First-principles data

- dried amorphous SiO2, with strained, exposed Si and 1.4 free OH per nm², Mo atom (bonded to 12 C, and to Si of the surface) of intact adsorbed Mo(C6H6)2, coverage 0.69 per nm²: HSE06 ΔSCF on r2SCAN+rVV10 geometries (remark: not checked against measurements; one small patch, and a learned potential made the glass; the surface is metastable, as it has a lower form; less sure for a transition metal in a compound) core-level Mo 3d5/2 binding-energy shift (relative to Mo bonded to 12 C in gaseous Mo(C6H6)2) 1.85 eV
- bare (10-10) facet of hexagonal wurtzite ZnO, Mo atom (in ClMoO2; bonded to 2 O and Cl, and to 2 O of the surface) of reacted MoO2Cl2 (split into ClMoO2 (on O and Zn) and Cl (on Zn)), coverage 0.75 per nm²: HSE06 ΔSCF on r2SCAN+rVV10 geometries (remark: not checked against measurements; other products may be lower; less sure, as electrons probably drifted into a level that the hole pulls down; less sure for a transition metal in a compound) core-level Mo 3d5/2 binding-energy shift (relative to Mo bonded to 2 O and 2 Cl in gaseous MoO2Cl2) -2.19 eV
- fluorinated m-HfO2(001) with 7.6 bridging F/nm², Mo atom (in F5Mo; bonded to 5 F, and to O of the surface) of reacted MoF6 (split into F5Mo (on Hf and O) and F (on Hf)), coverage 0.95 per nm²: HSE06 ΔSCF on r2SCAN+rVV10 geometries (remark: not checked against measurements; one of several forms of this termination; the surface is metastable, as it has a lower form; other products may be lower; less sure, as electrons probably drifted into a level that the hole pulls down; less sure for a transition metal in a compound) core-level Mo 3d5/2 binding-energy shift (relative to Mo bonded to 6 F in gaseous MoF6) -2.65 eV